| Crystal | Symmetry | System | Theory | Remark | Isotropic hyperfine coupling constant a_iso of ⁴³Ca [MHz] | Anisotropic ⁴³Ca hyperfine constant b (A∥ = a + 2b) [MHz] |
|---|---|---|---|---|---|---|
| wurtzite AlN | P63mc | Ca on Al's site next to interstitial H, charge +1, spin 1/2, about C1 symmetry, nucleus: Ca with 5 N at 2.17 to 2.86 Å, part of the defect, 2.24 Å from the atom with the most spin | r²SCAN on HSE06 geometries | the isotropic part lacks core polarization | -15.1 | -6.82 |
| wurtzite GaN | P63mc | Ca on Ga's site next to In on Ga's site, charge +1, spin 1, about Cs symmetry, nucleus: Ca with 5 N at 2.19 to 2.90 Å, part of the defect, 2.26 Å from the atom with the most spin | r²SCAN on HSE06 geometries | the isotropic part lacks core polarization | -2.26 | 2.57 |